First-principles data

Formula  Space group  System  Theory  Remark  Formation energy [eV]
SnSi3O8  C2  neutral O vacancy (site 2 of 4), 24-atom cell, from the pure elements  PBEsol  doubtful  5.07
rhombohedral aluminum fluoride  -  neutral H interstitial (H(i)), Al-rich environment, 32 atoms per supercell  r2SCAN  -  2.79
intermetallic HfTi2  P-3m1, No. 164  neutral Ti on the Hf site (Ti(Hf)), Ti-rich environment, 24 atoms per supercell  PBE  doubtful: it includes the strain energy of another functional's geometry  -0.06
Mg2GeSiO6  R3  neutral O vacancy (site 1 of 2), 40-atom cell, from the pure elements  PBEsol  -  5.97
Pb6SiO8  P6_3mc, No. 186  neutral Li interstitial (Li(i)), 30-atom cell, chemical potentials of the pure elements  rVV10  doubtful: it includes the strain energy of another functional's geometry  -1.67
ordered PbS0.6Se0.4  C2/m, No. 12  neutral missing Pb atom (v(Pb)) (site 2 of 3), 30-atom cell, chemical potentials of the pure elements  SCAN  doubtful: it includes the strain energy of another functional's geometry  2.47
titanium platinum germanide TiPtGe  I-4m2, No. 119  neutral Ge interstitial (Ge(i)), +0.8% biaxial strain in the (001) plane of the ordered structure, 24-atom supercell, referenced to the pure elements  PBEsol  -  1.99
In6Se5S  P1, No. 1  neutral missing In atom (v(In)) (site 2 of 6), 36-atom cell, chemical potentials of the pure elements  PBE+D3(BJ)  -  2.36
Hf2CSn MAX phase  P6_3/mmc, No. 194  neutral missing Hf atom (v(Hf)), 32-atom cell, chemical potentials of the pure elements  PW91  doubtful: it includes the strain energy of another functional's geometry  3.53
PZT 50/50  P4mm, No. 99  neutral Ti on the Pb site (Ti(Pb)), 30-atom cell, chemical potentials of the pure elements  rSCAN  doubtful: it includes the strain energy of another functional's geometry  -0.99
niobium tungsten aluminum carbide NbWAlC  P6_3mc, No. 186  neutral Al on the W site (Al(W)), 32-atom cell, chemical potentials of the pure elements  PBE  doubtful: it includes the strain energy of another functional's geometry  0.75
ordered Si0.5Ge0.5  I-4m2, No. 119  neutral missing Ge atom (v(Ge)) (next to 4 Si), Si-rich environment, 30 atoms per supercell  PET-OMat-S (machine-learned potential)  -  3.53